Formula	Symmetry	Case	Method	Remark	Result
Pt-Rh compound PtRh2	Cmcm, #63	-	r²SCAN	-	density of states N(E) averaged over approximately E_F ± 0.2 eV 1.821 states/eV per atom; intraband plasma frequency ω_p (isotropic average) 7.082 eV; bulk resistivity × MFP, directional mean 4.147 10⁻¹⁶ Ω m²
Ti-Rh-Sn compound TiRhSn	P63/mmc, #194	-	PET-OMAD-S (machine-learned potential)	-	arithmetic mean of the Voigt and Reuss shear moduli 40.53 GPa; modulus of elasticity (Hill average) 112.1 GPa; elastic constant C11 262.6 GPa; elastic constant C12 161.5 GPa; elastic constant C13 79.42 GPa; elastic constant C33 274.3 GPa
francium strontium fluoride FrSr2F5	I4/mmm, #139	-	PBEsol	-	average electron effective mass 0.46 m_e
YSc2GaN4	Pm	-	LDA	doubtful	average electron effective mass 0.75 m_e
ZrAgGa2	P4/mmm	+3% biaxial strain in the (001) plane	PET-OMAD-S (machine-learned potential)	without LO-TO splitting	highest phonon wavenumber at q = 0 (without LO–TO splitting) 212 cm^-1
Mo-Ir-Ag-Al compound Mo3IrAgAl3	P3m1, #156	-	r²SCAN	-	computed E_gap 0.00 eV
Mn-Ir compound MnIr2	Cmmm, #65	uniaxially strained by +1.2% along [010]	SevenNet-l3i5 (machine-learned potential)	-	atomic volume 13.5 Å3/atom
Au-Ni-Ag-In compound Au2NiAg3In2	C222, #21	-	vdW-DF-cx	-	atomic volume 17.1 Å3/atom
yttrium nickel telluride Y2Ni2Te	P-6m2, #187	-2% biaxial strain parallel to (0001)	AM05	-	density of states N(E) averaged over approximately E_F ± 0.2 eV 1.129 states/eV per atom
BeZn2CdSeTe3	Pm, #6	-	r²SCAN	-	atomic volume 27.1 Å3/atom
thallium mononitrate	R3m, #160	-	HSE12s	-	computed E_gap 5.10 eV
Zr2CoNi	P21/m	at 8 GPa	PBEsol	-	density of states N(E) averaged over approximately E_F ± 0.2 eV 0.781 states/eV per atom